| crystal | space group | system | functional | remark | result |
|---|---|---|---|---|---|
| wurtzite GaN doped with 16.7% La on the cation sites | - | (0001) thin film under -3% biaxial strain, one quasirandom Ga40La8N48 supercell | r2SCAN+rVV10 | - | density ρ 6.491 g/cm³; effective polar-mode frequency perpendicular to the c-axis 476 1/cm; effective polar phonon frequency for E ∥ c 454 1/cm |
| solid Ga2(C6H14NO)2(tBu)4 (C6H14NO has SMILES CC(C)(C)NCC[O-]) | - | molecular crystal, space group P21/c, 2 formula units per primitive cell | rev-vdW-DF2 | - | density ρ 1.191 g/cm³; cell edge length parallel to the unique axis 17.102 Å |
| P21/c polymorph of HfO2 with an overall cation-site Y occupancy of 6.25%, a compensating O-site vacancy fraction of 1.56% and the dopants ordered to fill contiguous cation planes one at a time, perpendicular to the polar polymorph's c axis | - | no external stress, supercell composition Hf30Y2O63 | r2SCAN+rVV10 | - | density ρ 9.790 g/cm³; effective phonon frequency of the polar modes 342 1/cm |
| Y:HfO2, tetragonal P42/nmc, 6.25% cation-site substitution with 1.56% compensating and 3.12% additional uncompensated O-site vacancies | - | stress-free, Hf30Y2O61 SQS supercell, one configuration | r2SCAN+rVV10 | - | density ρ 10.234 g/cm³ |
| solid phase of ZnCl2 | - | framework structure, space group I-42d, 2 formula units per primitive cell | rev-vdW-DF2 | - | density ρ 3.066 g/cm³; lattice constant a 5.347 Å; lattice constant c 10.329 Å; wavenumber of the softest optical mode at Γ 76 1/cm |
| wurtzite GaN co-doped with Mg (33.3% of cation sites) and Nb (16.7% of cation sites) | - | stress-free, Ga24Mg16Nb8N48 SQS supercell, one configuration | r2SCAN+rVV10 | - | density ρ 4.915 g/cm³; effective polar-mode frequency perpendicular to the c-axis 515 1/cm; effective polar phonon frequency for E ∥ c 464 1/cm |
| wolfram | Im-3m | boron atoms inserted at random interstitial positions, 12.0 for every 100 atomic sites of the perfect crystal | GGA-PBEsol | - | density ρ 18.5 g/cm³; relative volume difference from the pristine crystal with the same number of sites (uncertain by 0.5 percentage points or more) 7.1 % |
| sulfur-substituted Zn0.67Mg0.33O in the wurtzite structure at an anion-site concentration of 4.17% | - | stress-free, Zn32Mg16O46S2 SQS supercell, one configuration | r2SCAN+rVV10 | - | density ρ 4.744 g/cm³; effective polar-mode frequency perpendicular to the c-axis 434 1/cm; effective polar phonon frequency for E ∥ c 399 1/cm |
| wurtzite AlN co-doped with Mg (25% of cation sites) and Ta (12.5% of cation sites) | - | (0001) thin film under -3% biaxial strain, one quasirandom Al30Mg12Ta6N48 supercell | r2SCAN+rVV10 | - | density ρ 4.526 g/cm³; effective polar-mode frequency perpendicular to the c-axis 639 1/cm; effective polar phonon frequency for E ∥ c 582 1/cm |
| ferroelectric orthorhombic (Pca2_1) ZrO2 with 1.56% uncompensated oxygen vacancies (per O site) | - | Zr32O63 supercell, +2% biaxial strain in the (001) film plane | r2SCAN+rVV10 | - | density ρ 5.858 g/cm³; effective phonon frequency of the polar modes 289 1/cm |
| P21/c monoclinic phase of Hf0.5Zr0.5O2 with Gd dopants at 12.5% of cation sites and charge-neutralizing O vacancies at 3.12% of sites | - | -2% biaxial strain relative to the polar phase's (001) plane, lowest-energy orientation for this phase, one Hf14Zr14Gd4O62 SQS cell | r2SCAN+rVV10 | - | density ρ 8.129 g/cm³; effective phonon frequency of the polar modes 350 1/cm |
| wurtzite AlN co-doped with Zn (12.5% of cation sites) and Sn (12.5% of cation sites) | - | stress-free, Al36Zn6Sn6N48 SQS supercell, one configuration | r2SCAN+rVV10 | - | density ρ 4.286 g/cm³; effective polar-mode frequency perpendicular to the c-axis 602 1/cm; effective polar phonon frequency for E ∥ c 550 1/cm |
| wurtzite GaN with Mg on 25% of the cation sites and Ta on 12.5% of the cation sites | - | stress-free, one quasi-random Ga30Mg12Ta6N48 cell | r2SCAN+rVV10 | - | density ρ 5.969 g/cm³; effective polar-mode frequency perpendicular to the c-axis 527 1/cm; effective polar phonon frequency for E ∥ c 487 1/cm |
| polar orthorhombic (Pca21) ZrO2 with La on 12.5% of the cation sites and Nb on 12.5% of the cation sites | - | stress-free, one quasi-random Zr24La4Nb4O64 cell | r2SCAN+rVV10 | the polar phase is strongly distorted | density ρ 6.041 g/cm³ |
| P21/c monoclinic phase of ZrO2 with In dopants at 6.25% of cation sites and charge-neutralizing O vacancies at 1.56% of sites | - | stress-free, Zr30In2O63 SQS supercell, one configuration | r2SCAN+rVV10 | - | density ρ 5.863 g/cm³; effective phonon frequency of the polar modes 346 1/cm |
| RuAl | Pm-3m | randomly placed Ru vacancies, 2.8 per 100 lattice sites, or 6% of the Ru sites | GGA-PBEsol | - | density ρ 7.73 g/cm³; relative volume difference from the pristine crystal with the same number of sites (uncertain by 0.5 percentage points or more) -0.4 % |